First-principles data

## HoPt (Pnma)
r²SCAN results
shear modulus: 36.8 GPa
Young's modulus: 99.8 GPa
Poisson ratio: 0.36
density: 13.9 g/cm³
hydrostatic bulk modulus: 114 GPa
universal anisotropy index: 0.54

## Sn4Pt2Co (R-3m)
r²SCAN results
net moment: 0.00 μB/atom

## Sn2ThO6 (C2/m)
r²SCAN results
volume: 14.5 Å³/atom

## Ga5ZnIr6 (Cmmm)
r²SCAN results
interband ε2 (0.5 eV): 12
interband ε2 (0.75 eV): 16
interband ε2 (1 eV): 23
interband ε2 (1.25 eV): 23
interband ε2 (1.5 eV): 20
interband ε2 (2 eV): 17